First-principles data

crystal; symmetry; case; theory; remark; lattice thermal conductivity (LTC) with 1 × 10^21 defects/cm^3 at T = 300 K [W/m-K]
3C-SiC; F-43m; Cr replacing C, charge state +2, 2 unpaired electrons, off-site Cr resembling a vacancy-interstitial pair, free-carrier scattering neglected; PBEsol (partly with r²SCAN force constants) + T-matrix and Boltzmann transport; "the same calculation in r2SCAN missed its lab check on dopants that give free carriers; the defect's scattering is probably a little low; leaves out scattering by the defect's spin or reorientation; may not be converged in the phonon mesh; rough, as it's largely extrapolated to long waves; from a small supercell, whose images affect the defect strongly; the force constants are rough; sensitive to a small gap between the defect's levels"; 40.5